[DFT-r2SCAN] Ba5Tl2In3Sn [P-6m2]: ρ = 6.46 g/cm3, decomposition energy ΔE_d (compound minus competing phases) = 40 meV per atom, cohesion energy = 2.86 eV atom⁻¹, electronic density of states at the Fermi level N(E_F) = 0.32 per eV per atom
[r2SCAN+rVV10] Na₃BP₂ [P2₁/c]: ρ = 1.76 g/cm3, decomposition energy ΔE_d (compound minus competing phases) = 22 meV per atom, cohesion energy = 3.26 eV atom⁻¹ [expt.: density = 1.696 g/cm³ (monoclinic, single crystal, X-ray density)]
[DFT-r2SCAN] TlNa₂As [Fm3̄m]: ρ = 5.71 g/cm3, decomposition energy ΔE_d (compound minus competing phases) = 50 meV per atom, cohesion energy = 2.13 eV atom⁻¹
[r2SCAN+rVV10] TaInOF₄ [C2]: ρ = 5.90 g/cm3, cohesion energy = 5.46 eV atom⁻¹
[r2SCAN+rVV10] NbCsO₂F₂ [P4/mmm]: ρ = 4.89 g/cm3, decomposition energy ΔE_d (compound minus competing phases) = 5 meV per atom, cohesion energy = 5.65 eV atom⁻¹
[DFT-r2SCAN] CsBaOs4P4 [P4/mmm]: ρ = 8.91 g/cm3, decomposition energy ΔE_d (compound minus competing phases) = -10 meV per atom, cohesion energy = 5.52 eV atom⁻¹, electronic density of states at the Fermi level N(E_F) = 0.41 per eV per atom
[DFT-r2SCAN] GaBiO₃ [Pmc2₁]: ρ = 8.17 g/cm3, cohesion energy = 4.38 eV atom⁻¹
[DFT-r2SCAN] C14 Laves phase KAu2 [P63/mmc]: ρ = 10.51 g/cm3, decomposition energy ΔE_d (compound minus competing phases) = -1 meV per atom, cohesion energy = 2.90 eV atom⁻¹, electronic density of states at the Fermi level N(E_F) = 0.23 per eV per atom